{"compound": "GaRhF6", "space_group": "R-3", "method": "DFT (PBEsol)", "bulk modulus [GPa]": 49}